Calculated properties

Ta2Se [No. 129] / r2SCAN+rVV10 / ρ: 12.94 g/cm3 / formation energy with respect to competing phases: -15 meV atom⁻¹ / cohesive energy (E_coh): 7.00 eV atom⁻¹ / N(EF): 0.62 per eV per atom
Zn2Ni3NbAs3 [No. 44] / r2SCAN meta-GGA / magnetic moment: 0.00 μ_B/atom
Ba3Si2O4Te3 [No. 160] / HSEsol / calculated band gap: 2.80 eV
GaCo2Mn5 [No. 31] / r2SCAN meta-GGA / atomic volume: 13.0 Å^3/atom
ordered CuBr0.5Cl0.5 [No. 115] / r2SCAN+rVV10 / atomic volume: 20.4 Å^3/atom
MoBiF6 [No. 225] / r2SCAN meta-GGA / atomic volume: 20.0 Å^3/atom
Ta4CoSi [P4/mcc] / r2SCAN meta-GGA / magnetic moment: 0.00 μ_B/atom
lithium tellurate (Li2TeO4) [No. 91] / r2SCAN meta-GGA / ρ: 4.51 g/cm3 / formation energy with respect to competing phases: -51 meV atom⁻¹ / cohesive energy (E_coh): 4.08 eV atom⁻¹ [measured: density 4.48 g/cm³ (tetragonal, distorted inverse spinel, measured density)]
lanthanum oxytelluride (La2O2Te) [No. 164] / r2SCAN+rVV10 / calculated band gap: 1.46 eV
Bi3Ca2Ba4 [No. 139] / r2SCAN meta-GGA / heat of formation: -1.02 eV atom⁻¹
D88 Zr5Si3, compare: mixture / LDA against the same mixture / formation energy with respect to competing phases (LDA): 31 meV atom⁻¹
Bi2HBO5 [No. 8] / r2SCAN meta-GGA / ρ: 7.27 g/cm3 / formation energy with respect to competing phases: 58 meV atom⁻¹ / cohesive energy (E_coh): 4.62 eV atom⁻¹
VFeNaO4 [No. 82] / r2SCAN+rVV10 / atomic volume: 13.6 Å^3/atom
strontium ferrate(VI) (SrFeO4) [No. 141] / r2SCANh / calculated direct band gap: 2.81 eV / ρ: 3.78 g/cm3
Ir3OsYLa [No. 166] / r2SCAN meta-GGA / bulk elastic modulus: 198 GPa
Pd2PtF6 [P42/mnm] / r2SCAN meta-GGA / heat of formation: -1.23 eV atom⁻¹